| Crystal | Space group | Case | Method | Remark | Result |
|---|---|---|---|---|---|
| intermetallic Ni3AgCu2Al2 | #47 | lattice parameters set to Pt3AgCu2Al2 values | DFT-PBEsol | - | mean density of states in a window of roughly ±0.2 eV centred on EF 0.480 states/eV per atom; Voigt–Reuss–Hill shear modulus 39.12 GPa; polycrystalline Young's modulus (Hill) 100.7 GPa; Voigt-Reuss-Hill Poisson ratio ν_VRH 0.287; longitudinal sound velocity vl (polycrystalline) 4.337 km/s; transverse acoustic velocity vT in polycrystalline form 2.372 km/s |
| scandium bismuth selenide (ScBi2Se4) | #166 | - | HISS | - | mean density of states in a window of roughly ±0.2 eV centred on EF 0.372 states/eV per atom |
| hcp Rh | - | - | DFT-PBEsol | - | mean density of states in a window of roughly ±0.2 eV centred on EF 1.643 states/eV per atom; avg. Fermi velocity vF 3.871 10⁵ m/s; total energy with respect to the face-centered cubic phase 40.42 meV atom⁻¹ |
| strontium magnesium nickel silicide (SrMgNi2Si2) | #164 | - | OFR2 | - | mean density of states in a window of roughly ±0.2 eV centred on EF 0.454 states/eV per atom |
| TaHf2S3Se3 | #8 | - | mBEEF | - | mean density of states in a window of roughly ±0.2 eV centred on EF 0.319 states/eV per atom |
| Ca5Au4Mg | P4/mmm | +2.4% uniaxial strain along [001] | DFT-HSE06 | - | mean density of states in a window of roughly ±0.2 eV centred on EF 0.479 states/eV per atom |
| intermetallic URhGa | #189 | - | N12 | - | mean density of states in a window of roughly ±0.2 eV centred on EF 1.630 states/eV per atom; spin polarization P close to the Fermi level 52.83 %; maximum local spin moment 1.873 Bohr magnetons |
| intermetallic EuAu | #63 | -0.8% (001) biaxial strain | DFT-r2SCAN | - | mean density of states in a window of roughly ±0.2 eV centred on EF 1.233 states/eV per atom; avg. Fermi velocity vF 2.542 10⁵ m/s; spin polarization P close to the Fermi level 58.15 %; maximum local spin moment 6.564 Bohr magnetons; energy relative to the unstrained structure 0.969 meV atom⁻¹; average in-plane stress (tensile positive) -0.532 GPa |
| intermetallic Y4PdAu2Zn | #166 | lattice parameters set to Y4PdCu2Zn values | r2SCAN+rVV10 | - | mean density of states in a window of roughly ±0.2 eV centred on EF 0.509 states/eV per atom |
| intermetallic CrCoPd6 | #123 | - | DFT-PBEsol | not the ground state | mean density of states in a window of roughly ±0.2 eV centred on EF 1.791 states/eV per atom; spin polarization P close to the Fermi level -8.79 %; Voigt–Reuss–Hill shear modulus 75.13 GPa; polycrystalline Young's modulus (Hill) 199.6 GPa; elastic stiffness coefficient c11 322.9 GPa; elastic stiffness coefficient c12 101.6 GPa |
| intermetallic Ir4NiCu5 | #156 | - | DFT-HSE06 | - | mean density of states in a window of roughly ±0.2 eV centred on EF 0.449 states/eV per atom; spin polarization P close to the Fermi level -13.65 %; maximum local spin moment 1.127 Bohr magnetons |
| lanthanum bismuth arsenide (La2BiAs) | #123 | - | DFT-r2SCAN | - | mean density of states in a window of roughly ±0.2 eV centred on EF 0.055 states/eV per atom |
| Ti2ZrSe2Te4 | #156 | -1.6% (0001) biaxial strain | DFT-PBEsol | - | mean density of states in a window of roughly ±0.2 eV centred on EF 0.634 states/eV per atom |
| titanium tantalum chromium boride (Ti4TaCrB4) | #156 | lattice parameters set to Ti4TaCrC4 values | DFT-HSE06 | - | mean density of states in a window of roughly ±0.2 eV centred on EF 0.330 states/eV per atom; spin polarization P close to the Fermi level 24.64 %; maximum local spin moment 2.635 Bohr magnetons |
| intermetallic SrAuBi | #187 | - | DFT-PBEsol | - | mean density of states in a window of roughly ±0.2 eV centred on EF 0.315 states/eV per atom; avg. Fermi velocity vF 3.991 10⁵ m/s |
| B1 NpTe | - | - | DFT (LDA) | - | mean density of states in a window of roughly ±0.2 eV centred on EF 4.514 states/eV per atom; avg. Fermi velocity vF 0.768 10⁵ m/s; spin polarization P close to the Fermi level 89.10 %; Voigt–Reuss–Hill shear modulus 31.77 GPa; polycrystalline Young's modulus (Hill) 83.40 GPa; elastic stiffness coefficient c11 219.2 GPa |
| Fe6Si | R-3m | - | DFT (LDA) | - | mean density of states in a window of roughly ±0.2 eV centred on EF 0.896 states/eV per atom; spin polarization P close to the Fermi level 42.49 %; maximum local spin moment 2.284 Bohr magnetons |
| intermetallic Ni2AgCu5 | #12 | uniaxial strain ∥ [001]: +2% | DFT-PBEsol | - | mean density of states in a window of roughly ±0.2 eV centred on EF 0.559 states/eV per atom; maximum local spin moment 0.000 Bohr magnetons; energy relative to the unstrained structure 2.385 meV atom⁻¹; σ_uniaxial (tensile > 0) 3.348 GPa |
| Ba2FePbS6 | P4/mmm | - | BLYP | - | mean density of states in a window of roughly ±0.2 eV centred on EF 0.781 states/eV per atom; spin polarization P close to the Fermi level -1.47 %; maximum local spin moment 2.894 Bohr magnetons |
| intermetallic MgNi4Ga3 | #166 | pressure: 4 GPa | SCAN+rVV10 | - | mean density of states in a window of roughly ±0.2 eV centred on EF 0.430 states/eV per atom |
| intermetallic Pt8Zr | #139 | - | HISS | - | mean density of states in a window of roughly ±0.2 eV centred on EF 0.674 states/eV per atom |
| hafnium niobium molybdenum carbide (HfNb2MoC4) | #12 | uniaxial strain ∥ [001]: -0.75% | DFT-HSE06 | - | mean density of states in a window of roughly ±0.2 eV centred on EF 0.310 states/eV per atom |
| intermetallic V2Al | #63 | - | DFT (LDA) | - | mean density of states in a window of roughly ±0.2 eV centred on EF 0.882 states/eV per atom |
| WSn2S4Se2 | #12 | - | rev-vdW-DF2 | - | mean density of states in a window of roughly ±0.2 eV centred on EF 0.551 states/eV per atom |
| intermetallic TiCo4Ir | #216 | - | mBEEF | doubtful | mean density of states in a window of roughly ±0.2 eV centred on EF 0.903 states/eV per atom; spin polarization P close to the Fermi level -46.55 %; maximum local spin moment 1.765 Bohr magnetons |
| iron nickel zinc carbide (Fe2NiZnC) | #123 | - | DFT-r2SCAN | - | mean density of states in a window of roughly ±0.2 eV centred on EF 0.519 states/eV per atom; spin polarization P close to the Fermi level -43.03 %; maximum local spin moment 2.334 Bohr magnetons |
| LiTi3O6 | Cm | - | MS-B86bl | - | mean density of states in a window of roughly ±0.2 eV centred on EF 0.300 states/eV per atom; spin polarization P close to the Fermi level 96.98 %; maximum local spin moment 0.403 Bohr magnetons |
| Fe5Sn | P-3m1 | -4.5% biaxial strain in the (0001) plane, other dimensions held | DFT-r2SCAN | - | mean density of states in a window of roughly ±0.2 eV centred on EF 0.543 states/eV per atom; spin polarization P close to the Fermi level -35.23 %; maximum local spin moment 2.736 Bohr magnetons; energy relative to the unstrained structure 73.44 meV atom⁻¹; average in-plane stress (tensile positive) -21.55 GPa |
| Mn4CoPtNi4 | P4/m | - | DFT (LDA) | not the ground state | mean density of states in a window of roughly ±0.2 eV centred on EF 1.414 states/eV per atom; spin polarization P close to the Fermi level 30.26 %; maximum local spin moment 1.789 Bohr magnetons |
| ordered In0.75Al0.25As | #166 | lattice parameters set to In3AlP4 values | DFT-HSE06 | doubtful | mean density of states in a window of roughly ±0.2 eV centred on EF 0.321 states/eV per atom |
| full-Heusler HfNi2Sn | Fm-3m | - | DFT-PBEsol | - | mean density of states in a window of roughly ±0.2 eV centred on EF 0.527 states/eV per atom; avg. Fermi velocity vF 3.990 10⁵ m/s; Voigt–Reuss–Hill shear modulus 54.21 GPa; polycrystalline Young's modulus (Hill) 147.1 GPa; elastic stiffness coefficient c11 209.9 GPa; elastic stiffness coefficient c12 152.0 GPa |
| Ta | Fm-3m | - | DFT-PBEsol | - | mean density of states in a window of roughly ±0.2 eV centred on EF 1.204 states/eV per atom; avg. Fermi velocity vF 5.740 10⁵ m/s; energy difference ΔE with respect to the Pm-3n phase 224.7 meV atom⁻¹ |